Computed values

Within DFT-r2SCAN, HgScAlSe$_2$Te$_2$ [C2, monoclinic] (remark: doubtful) is found to have an electron band mass of 0.25 m_e.
Within DFT (LDA), MgSbTe2Br [C2/m] is found to have an electron band mass of 0.19 m_e.
Within DFT-r2SCAN, ordered Ba$_3$Mo$_{0.5}$W$_{0.5}$O$_6$ [R$\bar{3}$, rhombohedral] (-1% biaxial strain parallel to (10$\bar{1}$0)) (remark: doubtful) is found to have an electron band mass of 1.61 m_e.
ordered Cs$_{0.5}$Rb$_{0.5}$HCl$_2$ [I422, tetragonal] (at 1 gigapascals) was studied in DFT-HSE06, where its electron band mass equals 0.43 m_e.
KB$_2$BiO$_6$ [R$\bar{3}$, rhombohedral] was studied in TASK, where its electron band mass equals 1.34 m_e.
ZnAl$_4$Sb$_4$Te [R3m, rhombohedral] was studied in DFT-r2SCAN, where its electron band mass equals 0.32 m_e.
ordered Sr$_{0.8}$Ba$_{0.2}$S [I4/m, tetragonal] was studied in DFT-PBEsol (remark: doubtful), where its electron band mass equals 0.41 m_e.
Within EV93, AgCdSbS4 [C2] (C2 order) (remark: doubtful) is found to have an electron band mass of 6.93 m_e.
Within DFT-HSE06, Sc$_2$SbPO$_6$ [R3m, rhombohedral] is found to have an electron band mass of 1.01 m_e.
Within EV93, Cs$_2$SiS$_3$ [C2/m, monoclinic] (+3% [100] uniaxial strain) is found to have an electron band mass of 1.46 m_e.
Within DFT (LDA), C$_{10}$H$_4$F$_2$O$_2$S [Pnma, orthorhombic] (at 6 gigapascals) is found to have an electron band mass of 1.91 m_e.
Within DFT-PBEsol, beryllium telluride [F$\bar{4}$3m, cubic] (+2.4% [110] uniaxial strain, lateral dimensions fixed) is found to have an electron band mass of 0.35 m_e.
ordered Al$_{0.25}$Ga$_{0.75}$SI [Cm, monoclinic] was studied in DFT-r2SCAN (remark: doubtful), where its electron band mass equals 0.42 m_e.
Within r2SCAN+D3(BJ), ordered In$_{0.75}$Ga$_{0.25}$Te$_{0.25}$Se$_{0.5}$S$_{0.25}$ [Cm, monoclinic] (Cm site ordering, fraction of unlike pairs = 50%) is found to have an electron band mass of 0.15 m_e.
Within optB88-vdW, C26H12Se8 [P-1] is found to have an electron band mass of 3.82 m_e.
C$_8$H$_8$N$_2$O$_2$ [C2/c, monoclinic] (at 3 gigapascals) was studied in PBEsol+D3(BJ), where its electron band mass equals 1.61 m_e.
Measurements on WO3 (P21/c) find an electron mass of 0.9 m_e (298 K, approximate value). Within vdW-DF3-opt2, tetragonal tungstic oxide [P4/nmm, tetragonal] (remark: doubtful) is found to have an electron band mass of 0.25 m_e.
Within DFT-r2SCAN, ordered Mg$_{0.2}$Cd$_{0.4}$Zn$_{0.4}$O [P1, triclinic] is found to have an electron band mass of 0.18 m_e.
Within r2SCAN+D3(BJ), C$_{10}$H$_3$Br$_2$Cl$_2$IN$_2$ [P1, triclinic] (remark: doubtful) is found to have an electron band mass of 5.71 m_e.
Within DFT-r2SCAN, tetragonal AIS (-1.5% [110] uniaxial strain, lateral dimensions fixed) is found to have an electron band mass of 0.13 m_e.
Within r2SCAN+D4, C$_2$H$_4$N$_2$S$_2$ [P2$_1$/c, monoclinic] (at 2 gigapascals) (remark: doubtful) is found to have an electron band mass of 1.47 m_e.
SrMgTi$_2$N$_4$ [P4mm, tetragonal] was studied in DFT-PBEsol (remark: doubtful), where its electron band mass equals 0.23 m_e.
CsRbNiH$_4$ [I$\bar{4}$m2, tetragonal] (with the lattice vectors of CsRbPdH$_4$) was studied in mTASK, where its electron band mass equals 2.31 m_e.
Na$_2$SiSe$_3$ [Cmc2$_1$, orthorhombic] (-1% biaxial strain parallel to (001)) was studied in DFT-r2SCAN, where its electron band mass equals 0.75 m_e.
Ag$_2$InBr$_5$ [Cmcm, orthorhombic] was studied in DFT-PBEsol, where its electron band mass equals 0.32 m_e.
carbon dioxide [Pbcn, orthorhombic] was studied in HSE06+D3, where its electron band mass equals 0.71 m_e.
Within DFT-PBEsol, ordered Cd$_{0.625}$Hg$_{0.375}$S [P3m1, trigonal] (remark: doubtful: the gap is so narrow that the bands may be inverted) is found to have an electron band mass of 0.05 m_e.
Ag3InP2O8 [C2/m] (+1.5% biaxial strain in the (001) plane) was studied in DFT-r2SCAN, where its electron band mass equals 0.43 m_e.
Mg$_3$Cd$_2$HgTe$_6$ [Cm, monoclinic] (-3% [100] uniaxial strain) was studied in DFT-PBEsol, where its electron band mass equals 0.10 m_e.
AgAlIBr$_3$ [P1, triclinic] was studied in SCAN+rVV10, where its electron band mass equals 0.37 m_e.
BiSc$_5$Se$_6$Te$_3$ [P3m1, trigonal] was studied in TM, where its electron band mass equals 1.11 m_e.
C$_6$H$_8$B$_2$O$_4$ [P$\bar{1}$, triclinic] was studied in DFT (LDA), where its electron band mass equals 1.70 m_e.